First-principles data

A defect pair of B at a substitutional site and Mg at a substitutional site in carbon (C) (space group Fd$\bar{3}$m) (most favourable atomic arrangement for each defect charge) was studied in hybrid DFT (HSE06), where its ΔE^f (q = 0, hydrostatic, ΔV/V$_0$ = -1.5%) equals 477 meV, its ΔE^f (q = 0, hydrostatic, ΔV/V$_0$ = +1.5%) equals -472 meV, its strain-induced change in formation energy of the defect in charge state 0, most favourable orientation, (001) biaxial strain of -2% equals 958 meV, its strain-induced change in formation energy of the defect in charge state 0, most favourable orientation, (001) biaxial strain of +2% equals -1238 meV, its ΔE$_{form}$ (-1% strain, uniaxial stress ∥ [110], q = 0, most stable orientation) equals 240 meV and its ΔE$_{form}$ (+1% strain, uniaxial stress ∥ [110], q = 0, most stable orientation) equals -350 meV. Hf-site Si in m-hafnium oxide (most favourable atomic arrangement for each defect charge) was studied in hybrid DFT (HSE06) (remark: not checked against measurements), where its ΔE^f (q = 0, hydrostatic, ΔV/V$_0$ = -1.5%) equals -5 meV, its ΔE^f (q = 0, hydrostatic, ΔV/V$_0$ = +1.5%) equals -3 meV, its formation energy at +2% (001) biaxial strain relative to the unstrained crystal, q = 0 equals 61 meV, its formation energy relative to the unstrained crystal at -1% strain under [100] uniaxial stress, defect charge 0 equals 32 meV and its formation energy relative to the unstrained crystal at +1% strain under [100] uniaxial stress, defect charge 0 equals -40 meV. Within hybrid DFT (HSE06), C on Si's site next to interstitial O in α-quartz SiO2 (space group P3221) (in its lowest form at each charge) (remark: the supercell may bias an open shell's anisotropy; not checked against measurements) is found to have a hydrostatic strain-induced shift in formation energy for charge state q = +1 at ΔV/V = -1.5%, with E$_F$ at the valence band maximum of -25 meV, a hydrostatic strain-induced shift in formation energy for charge state q = +1 at ΔV/V = +1.5%, with E$_F$ at the valence band maximum of 34 meV, a change in defect formation energy at -2% biaxial strain in the (001) plane for charge state +1, with the Fermi level at the VBM of -51 meV, a formation enthalpy change of the defect in charge state +1 with uniaxial loading along [100] to -1% strain, preferred orientation, Fermi energy at the valence-band edge of -66 meV and a formation enthalpy change of the defect in charge state +1 with uniaxial loading along [100] to +1% strain, preferred orientation, Fermi energy at the valence-band edge of -4 meV. Cr at a substitutional site in tantalum (Ta) (space group Im$\bar{3}$m) was studied in DFT-PBEsol (remark: this method missed its lab check), where its ΔE^f (hydrostatic, ΔV/V$_0$ = -1.5%) equals -120 meV, its ΔE^f (hydrostatic, ΔV/V$_0$ = +1.5%) equals 115 meV, its change in defect formation energy at -2% biaxial strain in the (110) plane equals -178 meV, its change in defect formation energy at +2% biaxial strain in the (110) plane equals 123 meV, its formation energy change ΔE$_{form}$ (uniaxial stress ∥ [100], -1% strain) equals -21 meV and its formation energy change ΔE$_{form}$ (uniaxial stress ∥ [100], +1% strain) equals 20 meV. Si-site Ag in beta-silicon nitride (most favourable atomic arrangement for each defect charge) was studied in hybrid DFT (HSE06) (remark: the supercell may bias an open shell's anisotropy; not checked against measurements), where its hydrostatic strain-induced shift in formation energy for charge state q = -1 at ΔV/V = -1.5%, with E$_F$ at the valence band maximum equals 304 meV, its hydrostatic strain-induced shift in formation energy for charge state q = -1 at ΔV/V = +1.5%, with E$_F$ at the valence band maximum equals -303 meV, its change in defect formation energy at -2% biaxial strain in the (001) plane for charge state -1, with the Fermi level at the VBM equals 392 meV, its change in defect formation energy at +2% biaxial strain in the (001) plane for charge state -1, with the Fermi level at the VBM equals -500 meV, its formation enthalpy change of the defect in charge state -1 with uniaxial loading along [100] to -1% strain, preferred orientation, Fermi energy at the valence-band edge equals 2 meV and its formation enthalpy change of the defect in charge state -1 with uniaxial loading along [100] to +1% strain, preferred orientation, Fermi energy at the valence-band edge equals -102 meV. The O interstitial in wurtzite aluminum nitride (space group P6$_3$mc) (most favourable atomic arrangement for each defect charge) was studied in hybrid DFT (HSE06) (remark: not checked against measurements), where its hydrostatic strain-induced shift in formation energy for charge state q = -2 at ΔV/V = -1.5%, with E$_F$ at the valence band maximum equals 209 meV, its hydrostatic strain-induced shift in formation energy for charge state q = -2 at ΔV/V = +1.5%, with E$_F$ at the valence band maximum equals -211 meV, its change in defect formation energy at -2% biaxial strain in the (001) plane for charge state -2, with the Fermi level at the VBM equals 735 meV, its change in defect formation energy at +2% biaxial strain in the (001) plane for charge state -2, with the Fermi level at the VBM equals -777 meV, its formation enthalpy change of the defect in charge state -2 with uniaxial loading along [100] to -1% strain, preferred orientation, Fermi energy at the valence-band edge equals 139 meV and its formation enthalpy change of the defect in charge state -2 with uniaxial loading along [100] to +1% strain, preferred orientation, Fermi energy at the valence-band edge equals -144 meV. Cu at a substitutional site in face-centered cubic silver was studied in DFT-PBEsol (remark: this method missed its lab check), where its ΔE^f (hydrostatic, ΔV/V$_0$ = -1.5%) equals -55 meV, its ΔE^f (hydrostatic, ΔV/V$_0$ = +1.5%) equals 52 meV, its change in defect formation energy at -2% biaxial strain in the (111) plane equals -93 meV, its change in defect formation energy at +2% biaxial strain in the (111) plane equals 68 meV, its formation energy change ΔE$_{form}$ (uniaxial stress ∥ [100], -1% strain) equals -6 meV and its formation energy change ΔE$_{form}$ (uniaxial stress ∥ [100], +1% strain) equals 5 meV. In-site As in bixbyite indium oxide (most favourable atomic arrangement for each defect charge) was studied in hybrid DFT (HSE06) (remark: not checked against measurements), where its hydrostatic strain-induced shift in formation energy for charge state q = +2 at ΔV/V = -1.5%, with E$_F$ at the valence band maximum equals -145 meV, its hydrostatic strain-induced shift in formation energy for charge state q = +2 at ΔV/V = +1.5%, with E$_F$ at the valence band maximum equals 134 meV, its formation energy relative to the unstrained crystal at -2% biaxial strain in the (001) plane, most stable orientation, defect charge +2, Fermi energy at the valence band edge equals -129 meV, its formation energy relative to the unstrained crystal at +2% biaxial strain in the (001) plane, most stable orientation, defect charge +2, Fermi energy at the valence band edge equals 236 meV, its formation enthalpy change of the defect in charge state +2 with uniaxial loading along [110] to -1% strain, preferred orientation, Fermi energy at the valence-band edge equals -54 meV and its formation enthalpy change of the defect in charge state +2 with uniaxial loading along [110] to +1% strain, preferred orientation, Fermi energy at the valence-band edge equals 4 meV. Within hybrid DFT (HSE06), O on N's site next to interstitial H in Si2N2O (space group Cmc21) (in its lowest form at each charge) (remark: not checked against measurements) is found to have a ΔE^f (q = 0, hydrostatic, ΔV/V$_0$ = -1.5%) of 56 meV, a ΔE^f (q = 0, hydrostatic, ΔV/V$_0$ = +1.5%) of -53 meV, a formation energy at -2% (001) biaxial strain relative to the unstrained crystal, q = 0 of 209 meV, a formation energy at +2% (001) biaxial strain relative to the unstrained crystal, q = 0 of -213 meV, a formation energy relative to the unstrained crystal at -1% strain under [100] uniaxial stress, defect charge 0 of 1 meV and a formation energy relative to the unstrained crystal at +1% strain under [100] uniaxial stress, defect charge 0 of -4 meV. Within hybrid DFT (HSE06), Zn on In's site in InGaZnO4 (space group P2/m) (with its cations ordered, in its lowest form at each charge) (remark: the supercell may bias an open shell's anisotropy; not checked against measurements) is found to have a hydrostatic strain-induced shift in formation energy for charge state q = +1 at ΔV/V = -1.5%, with E$_F$ at the valence band maximum of -36 meV, a hydrostatic strain-induced shift in formation energy for charge state q = +1 at ΔV/V = +1.5%, with E$_F$ at the valence band maximum of 22 meV, a change in defect formation energy at -2% biaxial strain in the (001) plane for charge state +1, with the Fermi level at the VBM of -217 meV, a change in defect formation energy at -1% strain under uniaxial stress along [100], charge state +1, Fermi level at the VBM of -45 meV and a change in defect formation energy at +1% strain under uniaxial stress along [100], charge state +1, Fermi level at the VBM of 38 meV. Within hybrid DFT (HSE06), a defect pair of O-site N and a missing O atom in sapphire (alumina) (most favourable atomic arrangement for each defect charge) (remark: not checked against measurements) is found to have a hydrostatic strain-induced shift in formation energy for charge state q = -1 at ΔV/V = -1.5%, with E$_F$ at the valence band maximum of 39 meV, a hydrostatic strain-induced shift in formation energy for charge state q = -1 at ΔV/V = +1.5%, with E$_F$ at the valence band maximum of -46 meV, a change in defect formation energy at -2% biaxial strain in the (001) plane for charge state -1, with the Fermi level at the VBM of 8 meV, a change in defect formation energy at +2% biaxial strain in the (001) plane for charge state -1, with the Fermi level at the VBM of -266 meV, a formation enthalpy change of the defect in charge state -1 with uniaxial loading along [100] to -1% strain, preferred orientation, Fermi energy at the valence-band edge of -28 meV and a formation enthalpy change of the defect in charge state -1 with uniaxial loading along [100] to +1% strain, preferred orientation, Fermi energy at the valence-band edge of -77 meV. Within hybrid DFT (HSE06), Ge-site Mn in rutile germanium dioxide (most favourable atomic arrangement for each defect charge) (remark: the supercell may bias an open shell's anisotropy; not checked against measurements) is found to have a ΔE^f (q = 0, hydrostatic, ΔV/V$_0$ = -1.5%) of -8 meV, a ΔE^f (q = 0, hydrostatic, ΔV/V$_0$ = +1.5%) of 8 meV, a formation energy at -2% (001) biaxial strain relative to the unstrained crystal, q = 0 of -23 meV, a formation energy at +2% (001) biaxial strain relative to the unstrained crystal, q = 0 of 35 meV, a formation energy relative to the unstrained crystal at -1% strain under [100] uniaxial stress, defect charge 0 of -4 meV and a formation energy relative to the unstrained crystal at +1% strain under [100] uniaxial stress, defect charge 0 of 4 meV. Ni at a substitutional site in molybdenum (Mo) (space group Im$\bar{3}$m) was studied in DFT-PBEsol (remark: this method missed its lab check), where its ΔE^f (hydrostatic, ΔV/V$_0$ = -1.5%) equals -111 meV, its ΔE^f (hydrostatic, ΔV/V$_0$ = +1.5%) equals 103 meV, its change in defect formation energy at -2% biaxial strain in the (110) plane equals -182 meV, its change in defect formation energy at +2% biaxial strain in the (110) plane equals 129 meV, its formation energy change ΔE$_{form}$ (uniaxial stress ∥ [100], -1% strain) equals -42 meV and its formation energy change ΔE$_{form}$ (uniaxial stress ∥ [100], +1% strain) equals 27 meV. A defect pair of C-site N and C-site O in 4H-silicon carbide (space group P6$_3$mc) (most favourable atomic arrangement for each defect charge) was studied in hybrid DFT (HSE06) (remark: the pair may not be bound; not checked against measurements), where its hydrostatic strain-induced shift in formation energy for charge state q = +2 at ΔV/V = -1.5%, with E$_F$ at the valence band maximum equals -24 meV, its hydrostatic strain-induced shift in formation energy for charge state q = +2 at ΔV/V = +1.5%, with E$_F$ at the valence band maximum equals 23 meV, its change in defect formation energy at -2% biaxial strain in the (001) plane for charge state +2, with the Fermi level at the VBM equals 191 meV, its change in defect formation energy at +2% biaxial strain in the (001) plane for charge state +2, with the Fermi level at the VBM equals 81 meV, its formation enthalpy change of the defect in charge state +2 with uniaxial loading along [100] to -1% strain, preferred orientation, Fermi energy at the valence-band edge equals 65 meV and its formation enthalpy change of the defect in charge state +2 with uniaxial loading along [100] to +1% strain, preferred orientation, Fermi energy at the valence-band edge equals -13 meV. Within hybrid DFT (HSE06), a defect pair of a missing Zn atom and a missing Zn atom in zinc-blende ZnS (most favourable atomic arrangement for each defect charge) (remark: the pair may not be bound; not checked against measurements) is found to have a hydrostatic strain-induced shift in formation energy for charge state q = -3 at ΔV/V = -1.5%, with E$_F$ at the valence band maximum of -102 meV, a hydrostatic strain-induced shift in formation energy for charge state q = -3 at ΔV/V = +1.5%, with E$_F$ at the valence band maximum of 66 meV, a formation energy relative to the unstrained crystal at -2% biaxial strain in the (001) plane, most stable orientation, defect charge -3, Fermi energy at the valence band edge of -331 meV, a formation energy relative to the unstrained crystal at +2% biaxial strain in the (001) plane, most stable orientation, defect charge -3, Fermi energy at the valence band edge of -245 meV, a formation enthalpy change of the defect in charge state -3 with uniaxial loading along [110] to -1% strain, preferred orientation, Fermi energy at the valence-band edge of -175 meV and a formation enthalpy change of the defect in charge state -3 with uniaxial loading along [110] to +1% strain, preferred orientation, Fermi energy at the valence-band edge of -68 meV. Within hybrid DFT (HSE06), Si-site Ir in zinc-blende SiGe (ordered phase of the alloy, minimum-energy defect configuration at each q) (remark: not checked against measurements) is found to have a ΔE^f (q = 0, hydrostatic, ΔV/V$_0$ = -1.5%) of -3 meV, a ΔE^f (q = 0, hydrostatic, ΔV/V$_0$ = +1.5%) of 4 meV, a strain-induced change in formation energy of the defect in charge state 0, most favourable orientation, (001) biaxial strain of -2% of -145 meV, a strain-induced change in formation energy of the defect in charge state 0, most favourable orientation, (001) biaxial strain of +2% of -77 meV, a ΔE$_{form}$ (-1% strain, uniaxial stress ∥ [110], q = 0, most stable orientation) of -27 meV and a ΔE$_{form}$ (+1% strain, uniaxial stress ∥ [110], q = 0, most stable orientation) of -59 meV. A defect pair of Ge at a substitutional site and a monovacancy in diamond cubic silicon (space group Fd$\bar{3}$m) (most favourable atomic arrangement for each defect charge) was studied in hybrid DFT (HSE06) (remark: the spin is unsure), where its ΔE^f (q = 0, hydrostatic, ΔV/V$_0$ = -1.5%) equals -203 meV, its ΔE^f (q = 0, hydrostatic, ΔV/V$_0$ = +1.5%) equals 172 meV, its strain-induced change in formation energy of the defect in charge state 0, most favourable orientation, (001) biaxial strain of -2% equals -904 meV, its strain-induced change in formation energy of the defect in charge state 0, most favourable orientation, (001) biaxial strain of +2% equals 31 meV, its ΔE$_{form}$ (-1% strain, uniaxial stress ∥ [110], q = 0, most stable orientation) equals -199 meV and its ΔE$_{form}$ (+1% strain, uniaxial stress ∥ [110], q = 0, most stable orientation) equals 8 meV. Within hybrid DFT (HSE06), a defect pair of Mg-site B and O-site N in B1 magnesium oxide (most favourable atomic arrangement for each defect charge) (remark: not checked against measurements) is found to have a hydrostatic strain-induced shift in formation energy for charge state q = -2 at ΔV/V = -1.5%, with E$_F$ at the valence band maximum of 243 meV, a hydrostatic strain-induced shift in formation energy for charge state q = -2 at ΔV/V = +1.5%, with E$_F$ at the valence band maximum of -244 meV, a formation energy relative to the unstrained crystal at -2% biaxial strain in the (001) plane, most stable orientation, defect charge -2, Fermi energy at the valence band edge of 219 meV, a formation energy relative to the unstrained crystal at +2% biaxial strain in the (001) plane, most stable orientation, defect charge -2, Fermi energy at the valence band edge of -695 meV, a formation enthalpy change of the defect in charge state -2 with uniaxial loading along [110] to -1% strain, preferred orientation, Fermi energy at the valence-band edge of 12 meV and a formation enthalpy change of the defect in charge state -2 with uniaxial loading along [110] to +1% strain, preferred orientation, Fermi energy at the valence-band edge of -248 meV. Ga-site Hf in β-gallium oxide (space group C2/m) (most favourable atomic arrangement for each defect charge) was studied in hybrid DFT (HSE06) (remark: not checked against measurements), where its hydrostatic strain-induced shift in formation energy for charge state q = +1 at ΔV/V = -1.5%, with E$_F$ at the valence band maximum equals 137 meV, its hydrostatic strain-induced shift in formation energy for charge state q = +1 at ΔV/V = +1.5%, with E$_F$ at the valence band maximum equals -133 meV, its change in defect formation energy at -2% biaxial strain in the (001) plane for charge state +1, with the Fermi level at the VBM equals 251 meV, its change in defect formation energy at +2% biaxial strain in the (001) plane for charge state +1, with the Fermi level at the VBM equals -152 meV, its change in defect formation energy at -1% strain under uniaxial stress along [100], charge state +1, Fermi level at the VBM equals 21 meV and its change in defect formation energy at +1% strain under uniaxial stress along [100], charge state +1, Fermi level at the VBM equals -18 meV. Within hybrid DFT (HSE06), a defect pair of a missing Be atom and the H interstitial in alpha-beryllium oxide (most favourable atomic arrangement for each defect charge) (remark: not checked against measurements) is found to have a ΔE^f (q = 0, hydrostatic, ΔV/V$_0$ = -1.5%) of 53 meV, a ΔE^f (q = 0, hydrostatic, ΔV/V$_0$ = +1.5%) of -60 meV, a formation energy at -2% (001) biaxial strain relative to the unstrained crystal, q = 0 of 125 meV, a formation energy at +2% (001) biaxial strain relative to the unstrained crystal, q = 0 of -181 meV, a ΔE$_{form}$ (-1% strain, uniaxial stress ∥ [100], q = 0, most stable orientation) of 17 meV and a ΔE$_{form}$ (+1% strain, uniaxial stress ∥ [100], q = 0, most stable orientation) of -48 meV. Al-site P in B2 nickel monoaluminide (space group Pm$\bar{3}$m) was studied in DFT-PBEsol (remark: not checked against measurements), where its ΔE^f (hydrostatic, ΔV/V$_0$ = -1.5%) equals -33 meV, its ΔE^f (hydrostatic, ΔV/V$_0$ = +1.5%) equals 31 meV, its change in defect formation energy at -2% biaxial strain in the (001) plane equals -39 meV, its change in defect formation energy at +2% biaxial strain in the (001) plane equals 14 meV, its formation energy change ΔE$_{form}$ (uniaxial stress ∥ [100], -1% strain) equals -8 meV and its formation energy change ΔE$_{form}$ (uniaxial stress ∥ [100], +1% strain) equals 2 meV. Within RPBE, In at a substitutional site in fcc cobalt (remark: this method missed its lab check) is found to have a ΔE^f (hydrostatic, ΔV/V$_0$ = -1.5%) of 170 meV, a ΔE^f (hydrostatic, ΔV/V$_0$ = +1.5%) of -164 meV, a change in defect formation energy at -2% biaxial strain in the (111) plane of 340 meV, a change in defect formation energy at +2% biaxial strain in the (111) plane of -308 meV, a formation energy change ΔE$_{form}$ (uniaxial stress ∥ [100], -1% strain) of 30 meV and a formation energy change ΔE$_{form}$ (uniaxial stress ∥ [100], +1% strain) of -30 meV. Cu at a substitutional site in diamond-cubic germanium (most favourable atomic arrangement for each defect charge) was studied in hybrid DFT (HSE06), where its hydrostatic strain-induced shift in formation energy for charge state q = -2 at ΔV/V = -1.5%, with E$_F$ at the valence band maximum equals -9 meV, its hydrostatic strain-induced shift in formation energy for charge state q = -2 at ΔV/V = +1.5%, with E$_F$ at the valence band maximum equals 5 meV, its formation energy relative to the unstrained crystal at -2% biaxial strain in the (001) plane, most stable orientation, defect charge -2, Fermi energy at the valence band edge equals -310 meV, its formation energy relative to the unstrained crystal at +2% biaxial strain in the (001) plane, most stable orientation, defect charge -2, Fermi energy at the valence band edge equals -483 meV and its formation enthalpy change of the defect in charge state -2 with uniaxial loading along [110] to +1% strain, preferred orientation, Fermi energy at the valence-band edge equals -118 meV. Ti-site S in rock-salt titanium carbide (space group Fm$\bar{3}$m) was studied in DFT-PBEsol (remark: not checked against measurements), where its ΔE^f (hydrostatic, ΔV/V$_0$ = -1.5%) equals 47 meV, its ΔE^f (hydrostatic, ΔV/V$_0$ = +1.5%) equals -53 meV, its change in defect formation energy at -2% biaxial strain in the (001) plane equals 87 meV, its change in defect formation energy at +2% biaxial strain in the (001) plane equals -118 meV, its formation energy change ΔE$_{form}$ (uniaxial stress ∥ [100], -1% strain) equals 20 meV and its formation energy change ΔE$_{form}$ (uniaxial stress ∥ [100], +1% strain) equals -22 meV. Within DFT-PBEsol, Sc at a substitutional site in fcc copper (remark: this method missed its lab check) is found to have a ΔE^f (hydrostatic, ΔV/V$_0$ = -1.5%) of 140 meV, a ΔE^f (hydrostatic, ΔV/V$_0$ = +1.5%) of -136 meV, a change in defect formation energy at -2% biaxial strain in the (111) plane of 232 meV, a change in defect formation energy at +2% biaxial strain in the (111) plane of -236 meV, a formation energy change ΔE$_{form}$ (uniaxial stress ∥ [100], -1% strain) of 14 meV and a formation energy change ΔE$_{form}$ (uniaxial stress ∥ [100], +1% strain) of -18 meV. Within hybrid DFT (HSE06), O-site N in rhombohedral lanthanum aluminate (most favourable atomic arrangement for each defect charge) (remark: rough, as the host's stress is far from linear; the supercell may bias an open shell's anisotropy; not checked against measurements) is found to have a ΔE^f (q = 0, hydrostatic, ΔV/V$_0$ = -1.5%) of 46 meV, a ΔE^f (q = 0, hydrostatic, ΔV/V$_0$ = +1.5%) of -46 meV, a formation energy at +2% (001) biaxial strain relative to the unstrained crystal, q = 0 of -119 meV, a ΔE$_{form}$ (-1% strain, uniaxial stress ∥ [100], q = 0, most stable orientation) of -23 meV and a ΔE$_{form}$ (+1% strain, uniaxial stress ∥ [100], q = 0, most stable orientation) of -45 meV. Within DFT-PBEsol, N-site Cl in rock-salt zirconium nitride (remark: not checked against measurements) is found to have a ΔE^f (hydrostatic, ΔV/V$_0$ = -1.5%) of 271 meV, a ΔE^f (hydrostatic, ΔV/V$_0$ = +1.5%) of -269 meV, a change in defect formation energy at -2% biaxial strain in the (001) plane of 608 meV, a change in defect formation energy at +2% biaxial strain in the (001) plane of -550 meV, a formation energy change ΔE$_{form}$ (uniaxial stress ∥ [100], -1% strain) of 126 meV and a formation energy change ΔE$_{form}$ (uniaxial stress ∥ [100], +1% strain) of -118 meV. Within hybrid DFT (HSE06), a defect pair of a missing O atom and a missing O atom in hafnium silicate (HfSiO$_4$) (space group I4$_1$/amd) (most favourable atomic arrangement for each defect charge) (remark: not checked against measurements) is found to have a hydrostatic strain-induced shift in formation energy for charge state q = +4 at ΔV/V = -1.5%, with E$_F$ at the valence band maximum of 115 meV, a hydrostatic strain-induced shift in formation energy for charge state q = +4 at ΔV/V = +1.5%, with E$_F$ at the valence band maximum of -128 meV, a change in defect formation energy at -2% biaxial strain in the (001) plane for charge state +4, with the Fermi level at the VBM of 169 meV, a change in defect formation energy at +2% biaxial strain in the (001) plane for charge state +4, with the Fermi level at the VBM of -242 meV, a formation enthalpy change of the defect in charge state +4 with uniaxial loading along [100] to -1% strain, preferred orientation, Fermi energy at the valence-band edge of 52 meV and a formation enthalpy change of the defect in charge state +4 with uniaxial loading along [100] to +1% strain, preferred orientation, Fermi energy at the valence-band edge of -69 meV. Re at a substitutional site in hcp ruthenium was studied in DFT-PBEsol (remark: this method missed its lab check), where its ΔE^f (hydrostatic, ΔV/V$_0$ = -1.5%) equals 39 meV, its ΔE^f (hydrostatic, ΔV/V$_0$ = +1.5%) equals -36 meV, its change in defect formation energy at -2% biaxial strain in the (001) plane equals 78 meV, its change in defect formation energy at +2% biaxial strain in the (001) plane equals -56 meV, its formation energy change ΔE$_{form}$ (uniaxial stress ∥ [100], -1% strain) equals 13 meV and its formation energy change ΔE$_{form}$ (uniaxial stress ∥ [100], +1% strain) equals -11 meV. Al-site Fe in L12 scandium trialuminide was studied in DFT-PBEsol (remark: not checked against measurements), where its ΔE^f (hydrostatic, ΔV/V$_0$ = -1.5%) equals -43 meV, its ΔE^f (hydrostatic, ΔV/V$_0$ = +1.5%) equals 42 meV, its E$_f$(ε) − E$_f$(0) for biaxial strain ε = -2% in the (001) plane, most favorable orientation equals -112 meV, its E$_f$(ε) − E$_f$(0) for biaxial strain ε = +2% in the (001) plane, most favorable orientation equals 73 meV, its strain-induced shift in formation energy for the lowest-energy defect orientation, uniaxial stress along [100], -1% strain equals -22 meV and its strain-induced shift in formation energy for the lowest-energy defect orientation, uniaxial stress along [100], +1% strain equals 14 meV. Within hybrid DFT (HSE06), a defect pair of a missing Zr atom and the H interstitial in zircon (ZrSiO$_4$) (most favourable atomic arrangement for each defect charge) (remark: not checked against measurements) is found to have a hydrostatic strain-induced shift in formation energy for charge state q = -1 at ΔV/V = -1.5%, with E$_F$ at the valence band maximum of 81 meV, a hydrostatic strain-induced shift in formation energy for charge state q = -1 at ΔV/V = +1.5%, with E$_F$ at the valence band maximum of -134 meV, a change in defect formation energy at -2% biaxial strain in the (001) plane for charge state -1, with the Fermi level at the VBM of -86 meV, a change in defect formation energy at +2% biaxial strain in the (001) plane for charge state -1, with the Fermi level at the VBM of -214 meV, a formation enthalpy change of the defect in charge state -1 with uniaxial loading along [100] to -1% strain, preferred orientation, Fermi energy at the valence-band edge of -60 meV and a formation enthalpy change of the defect in charge state -1 with uniaxial loading along [100] to +1% strain, preferred orientation, Fermi energy at the valence-band edge of -91 meV. Mg on Ga's site next to interstitial F in wurtzite GaN (space group P63mc) (in its lowest form at each charge) was studied in hybrid DFT (HSE06) (remark: not checked against measurements), where its ΔE^f (q = 0, hydrostatic, ΔV/V$_0$ = -1.5%) equals 235 meV, its ΔE^f (q = 0, hydrostatic, ΔV/V$_0$ = +1.5%) equals -231 meV, its formation energy at -2% (001) biaxial strain relative to the unstrained crystal, q = 0 equals 287 meV, its formation energy at +2% (001) biaxial strain relative to the unstrained crystal, q = 0 equals -311 meV, its ΔE$_{form}$ (-1% strain, uniaxial stress ∥ [100], q = 0, most stable orientation) equals 38 meV and its ΔE$_{form}$ (+1% strain, uniaxial stress ∥ [100], q = 0, most stable orientation) equals -60 meV.